DFT results

* Zn2Cd2Mg2Se3S3 [P1, #1]: r2SCAN+D3(BJ) (remark: doubtful: it includes the strain energy of another functional's geometry) mixing energy relative to MgCdZnSe3 and MgCdZnS3 in the Cm structure 1.548 meV per atom